crystal & space group & system & theory & remark & result \\
\hline
PdUAs₂ & P4/nmm, no. 129 & - & PET-OMat-S (machine-learned potential) & - & volume 19.0 Å³ per atom \\
Pd$_{5}$Pt$_{2}$ & C2/m & -1% biaxial strain parallel to (001) & PBEsol & - & theoretical band gap 0.00 eV \\
Nb2CoAl4 & Cm & spins alternating (010) planes & HSE06 & doubtful: it includes the strain energy of another functional's geometry & energy relative to the ferromagnetic start 11.16 meV per Co atom \\
Cu$_{8}$IrNi$_{2}$Ru & I4/mmm & - & r2SCAN & - & elastic constant C33 219.3 GPa; elastic constant C44 110.0 GPa; Poisson's ratio (Hill average) 0.351; longitudinal speed of sound in a polycrystal 5.145 km/s; transverse speed of sound in a polycrystal 2.465 km/s; elastic Debye temperature 362.8 K \\
FeMnNi$_{4}$Pd$_{2}$ & P4/mmm & - & optB88-vdW & doubtful: it includes the strain energy of another functional's geometry & formation energy -0.06 eV per atom \\
TaCoNi2 & Amm2 & +3% biaxial strain in the (001) plane, other dimensions held & r2SCAN & - & reflectance at 589 nm 61.49 %; refractive index at 589 nm 4.725; extinction coefficient at 589 nm 4.038; refractive index at 193 nm 1.115; extinction coefficient at 193 nm 2.361 \\
Bi₂RuAlO₆ & R3̄m, No. 166 & constrained to the Bi₂RuFeO₆ lattice & r2SCAN & - & mean distance to the nearest neighbour 2.031 Å; mean distance from the Al site to its 6 nearest neighbours 1.951 Å \\
MoPd$_{7}$ & I4/mmm & - & r2SCAN & - & lattice constant a 3.919 Å; lattice constant c 15.51 Å; density 11.72 g/cm³; mean distance to the nearest neighbour 2.723 Å; shortest distance from Pd to its first shell of neighbours 2.707 Å; longest distance from Pd to its first shell of neighbours 2.824 Å \\
Ag$_{4}$BiSn & F$\bar{4}$3m & - & PBEsol & - & bulk modulus 87 GPa \\
Fe$_{7}$Ni$_{2}$ & P$\bar{3}$m1 & - & SevenNet-l3i5 (machine-learned potential) & - & elastic constant C44 45.42 GPa; Poisson's ratio (Hill average) 0.262; longitudinal speed of sound in a polycrystal 4.476 km/s; transverse speed of sound in a polycrystal 2.543 km/s; elastic Debye temperature 372.4 K \\
Co$_{2}$Ga$_{2}$IrMn$_{2}$Pd & P$\bar{4}$m2 & +1.2% biaxial strain parallel to (001) & r2SCAN & - & magnetic moment 1.20 μB per atom \\
La3In3Se2S4 & P1 & - & PET-OMAD-S (machine-learned potential) & - & shear modulus (Hill average) 13.69 GPa; Young's modulus (Hill average) 35.33 GPa; Poisson's ratio (Hill average) 0.290; longitudinal speed of sound in a polycrystal 2.968 km/s; transverse speed of sound in a polycrystal 1.613 km/s; elastic Debye temperature 177.4 K \\
La2ScTe & R-3m & - & HSE06 & - & formation energy -0.69 eV per atom \\
C15b Cu$_{4}$MgSn & - & -1.5% uniaxial deformation along [001] & MACE-MPA-0 (machine-learned potential) & - & energy relative to the unstrained cell 0.858 meV/atom; uniaxial stress, positive in tension -1.240 GPa \\
ZrRuFeSn & F-43m & on the lattice of ZrRuFeGe & optPBE-vdW & - & density of states within about 0.2 eV of the Fermi level 0.142 states/eV per atom; shear modulus (Hill average) 124.7 GPa; Young's modulus (Hill average) 324.2 GPa; elastic constant C11 427.9 GPa; elastic constant C12 191.1 GPa; elastic constant C44 129.1 GPa \\
As$_{2}$Ga$_{5}$PSb$_{2}$ & I$\bar{4}$m2 & - & r2SCAN & - & bulk modulus 65 GPa \\
L12 MnPt$_{3}$ & Pm$\bar{3}$m & tetrahedral magnetic structure & AM05 & doubtful & energy relative to the parallel start 48.94 meV per Mn atom \\
LaPt & P6$_{3}$/mmc & - & HSE12s+SOC & - & volume 26.6 Å³ per atom \\
Ir5Ni3 & I-4m2 & - & PBEsol & - & volume 12.8 Å³ per atom \\
Bi$_{10}$La$_{6}$NbTi & P$\bar{3}$1m & - & r2SCAN & - & lattice constant a 9.832 Å; lattice constant c 6.459 Å; density 9.410 g/cm³; mean distance to the nearest neighbour 3.132 Å; shortest distance from Bi to its first shell of neighbours 2.957 Å; longest distance from Bi to its first shell of neighbours 3.606 Å \\
AgSbSr$_{2}$ & Fm$\bar{3}$m & - & WC & without LO-TO splitting & highest zone-center phonon 119 cm⁻¹ \\
MoRhTi$_{2}$ & Pm$\bar{3}$m & - & vdW-DF-cx & - & density of states within about 0.4 eV of the Fermi level 0.768 states/eV per atom \\
Al2PSb & Pmc21 & - & r2SCAN & - & volume 24.6 Å³ per atom \\
Ge$_{2}$Mn$_{2}$Yb & I4/mmm & - & r2SCAN & not the ground state; 4f moments left out & magnetic moment 1.52 μB per atom \\